DFT results

NaPbF3 [R3c]; r²SCAN; magnetization M: 0.00 μB/atom
Tb2Co2Ge [Cmmm], double counting: fixed, bands: r2scan, kelvin: 600, wavelength: 5000; r2SCAN+DMFT at 600 K with a fixed double counting (remark: 4f levels left out); band gap in the paramagnetic state (DMFT optics): 0.0 eV; R(5000 nm) from DMFT: 86 %; DMFT absorption coefficient at 5000 nm: 31.1 per μm; conductivity spectral weight from 0 to 0.5 eV in DMFT, normalised to its band-theory value: 105 %; solar-weighted absorptance of a smooth, flat surface from dynamical mean-field theory: 40.4 %; DMFT luminous transmittance of a 10 nm thick metallic film: 25 %
Ca<sub>2</sub>Cu<sub>3</sub> intermetallic [Cmcm, No. 63]; r²SCAN; mean atomic volume: 21.1 Å³ per atom
silver bromide (AgBr<sub>2</sub>) [P-1, No. 2]; r2SCAN+rVV10; G-modulus: 8 GPa; elastic modulus (E): 21 GPa
Hg2Cd [I4/mmm]; r²SCAN; formation energy: 0.01 eV atom⁻¹
CuMg3O4 [Pm-3m]; r²SCAN; mean atomic volume: 9.3 Å³ per atom
tantalum tungsten oxide (Ta<sub>2</sub>W<sub>2</sub>O<sub>11</sub>) [R-3m, No. 166]; BSE on r2SCAN; oxygen K-edge XANES linear dichroic signal: 0.56 Mb; E<sub>CBM</sub> − E<sub>peak</sub> for the first O K-edge XANES peak (BSE): 0.4 eV
Al2GeO5 [Pnnm]; r²SCAN; formation energy: -2.74 eV atom⁻¹
scandium gallium oxide (Sc<sub>3</sub>Ga<sub>5</sub>O<sub>12</sub>) [Ia-3d, No. 230]; HSE06; calculated E<sub>g</sub>^dir: 5.45 eV; calculated band gap including spin-orbit coupling: 5.44 eV
scandium magnesium oxide (Sc<sub>2</sub>MgO) [R-3m, No. 166]; r2SCAN with the coupling to phonons; r2SCAN electronic specific heat coefficient γ, including any spin-orbit correction: 9.11 mJ/(mol K²)
LiAg2Ge [Fm-3m]; r²SCAN; formation energy: -0.12 eV atom⁻¹
Ti2ZnN [P63/mmc]; r²SCAN; mean atomic volume: 13.0 Å³ per atom
lithium nickel oxide (Li<sub>2</sub>NiO<sub>3</sub>) [C2/m, No. 12]; r²SCAN; bulk elastic modulus: 134 GPa
Rb<sub>2</sub>Cd(CO<sub>3</sub>)<sub>2</sub> [R-3m, No. 166]; r²SCAN; static relative permittivity: 7.3
lithium zinc oxide (Li<sub>6</sub>ZnO<sub>4</sub>) [P4<sub>2</sub>/nmc, No. 137]; r²SCAN; maximum directional lattice thermal conductivity at 300 K from the Boltzmann transport equation with r2SCAN: 6.22 W m⁻¹ K⁻¹
GeSeS [P2<sub>1</sub>/c, No. 14]; r2SCAN+rVV10; maximum directional lattice thermal conductivity at 300 K from the Boltzmann transport equation with r2SCAN: 4.11 W m⁻¹ K⁻¹